Simulation summary

GaBAs2 (P-4m2), at 9 GPa | r2SCAN meta-GGA | lowest Γ-point phonon frequency excluding acoustic modes (imaginary reported as negative): 109.7 1/cm | phonon thermal conductivity perpendicular to the c-axis at room temperature: 79.24 W/m·K
CrFe₂NSc (P4/mmm, no. 123), lattice parameters set to MoFe₂ScN values | optB88-vdW | electronic DOS in a window of about ±0.4 eV centered on the Fermi energy: 1.008 states/eV per atom | spin polarisation near the Fermi level: -6.38 % | maximum local spin moment: 1.583 Bohr magnetons
Zr4Ta4Al3Ga (Amm2) | PET-OMAD-S (machine-learned potential) | lowest Γ-point phonon frequency excluding acoustic modes (imaginary reported as negative): 41.77 1/cm
HgMg₂Se₈Zn₅ (P3m1, no. 156), lattice parameters set to Mg₂HgZn₅S₈ values | r2SCAN+rVV10 | computed direct band gap: 1.417 eV